DFT (PBE) run on TiSi (Cmmm), tungsten incorporated on the titanium sublattice, substitution level 1/16 finished: electronic DOS in a window of about ±0.4 eV centered on the Fermi energy = 0.609 states/eV per atom
revPBE run on HfTi2N3 (I4/mmm) finished: electronic DOS in a window of about ±0.4 eV centered on the Fermi energy = 0.383 states/eV per atom
DFT (PBE) run on Pt6Si3Ge (C2/m) finished: electronic DOS in a window of about ±0.4 eV centered on the Fermi energy = 0.362 states/eV per atom, mixing energy relative to Pt3Ge2 and Pt3Si2 in the Cmcm structure = -4.198 meV atom⁻¹
DFT (PBEsol) run on Hf3Si2 (P4/mbm), zirconium incorporated on the hafnium sublattice (6-fold site), with 16.7% zirconium finished: electronic DOS in a window of about ±0.4 eV centered on the Fermi energy = 0.668 states/eV per atom
SCAN run on Hf4C3N (Pm-3m), neutral oxygen in an interstitial position, 32-atom supercell finished: electronic DOS in a window of about ±0.4 eV centered on the Fermi energy = 0.157 states/eV per atom
rev-vdW-DF2 run on diamond-cubic Ge, arsenic at a substitutional site, with 6.25% arsenic finished: electronic DOS in a window of about ±0.4 eV centered on the Fermi energy = 0.191 states/eV per atom
DFT (r2SCAN) run on Ga2NAs (P3m1), Ge substituting for As (site 1 of 4), 8.33% Ge finished: electronic DOS in a window of about ±0.4 eV centered on the Fermi energy = 0.109 states/eV per atom
DFT (LDA) run on L12 PtAu3 (Pm-3m), Zn substituting for Pt, 1 in 8 finished: electronic DOS in a window of about ±0.4 eV centered on the Fermi energy = 0.343 states/eV per atom
rev-vdW-DF2 run on Ge2SiC (P-4m2), P substituting for Si, 1 in 8 finished: electronic DOS in a window of about ±0.4 eV centered on the Fermi energy = 0.133 states/eV per atom
DFT (r2SCAN) run on Hf3CN2 (P-3m1), zirconium incorporated on the hafnium sublattice (next to 6 N), +0.8% (0001) biaxial strain ({111} of the parent cubic lattice), 16.7% Zr-doped finished: electronic DOS in a window of about ±0.4 eV centered on the Fermi energy = 0.261 states/eV per atom
PBE+D3(BJ) run on ZrTiS2Se2 (P-3m1), arsenic incorporated on the selenium sublattice, substitution level 1/8 finished: electronic DOS in a window of about ±0.4 eV centered on the Fermi energy = 0.359 states/eV per atom
DFT (PBE) run on Ni3IrSi4 (Pm), aluminum incorporated on the silicon sublattice (site 2 of 4), with 6.25% aluminum finished: electronic DOS in a window of about ±0.4 eV centered on the Fermi energy = 0.284 states/eV per atom
DFT (PBEsol) run on MoReS2Te2 (Imm2), bismuth incorporated on the tellurium sublattice (next to 1 Mo and 2 Re), substitution level 1/8 finished: electronic DOS in a window of about ±0.4 eV centered on the Fermi energy = 0.388 states/eV per atom
DFT (PBEsol) run on RbCd4As3 (C2/m) (remark: doubtful) finished: electronic DOS in a window of about ±0.4 eV centered on the Fermi energy = 0.086 states/eV per atom
PBE+D3(BJ) run on Cu2SeTe (Pmm2), silver incorporated on the copper sublattice (8-fold site), substitution level 1/16 finished: electronic DOS in a window of about ±0.4 eV centered on the Fermi energy = 0.443 states/eV per atom
WC run on fcc Ir (Fm-3m) finished: electronic DOS in a window of about ±0.4 eV centered on the Fermi energy = 0.936 states/eV per atom
DFT (PBEsol) run on distorted 1T-NbTe2 finished: electronic DOS in a window of about ±0.4 eV centered on the Fermi energy = 0.413 states/eV per atom
DFT (LDA) run on Rh2P (Fm-3m), neutral phosphorus-on-rhodium antisite, 24-atom supercell finished: electronic DOS in a window of about ±0.4 eV centered on the Fermi energy = 0.331 states/eV per atom
rSCAN run on La-123 (Ba2LaCu3O7) (remark: doubtful) finished: electronic DOS in a window of about ±0.4 eV centered on the Fermi energy = 0.293 states/eV per atom
PBE+D3(BJ) run on MoW3Te8 (Pm), neutral Te vacancy (site 4 of 8), 24-atom cell finished: electronic DOS in a window of about ±0.4 eV centered on the Fermi energy = 0.400 states/eV per atom
rev-vdW-DF2 run on CdI2-type TiTe2, neutral hydrogen in an interstitial position, 27-atom supercell finished: electronic DOS in a window of about ±0.4 eV centered on the Fermi energy = 0.517 states/eV per atom
DFT (LDA) run on RuNbO4 (Cmmm) finished: electronic DOS in a window of about ±0.4 eV centered on the Fermi energy = 0.657 states/eV per atom
DFT (PBE) run on Pt6ZnSn (P4/mmm) finished: electronic DOS in a window of about ±0.4 eV centered on the Fermi energy = 0.646 states/eV per atom
revPBE run on Sc5Si3 (P63/mcm) finished: electronic DOS in a window of about ±0.4 eV centered on the Fermi energy = 0.698 states/eV per atom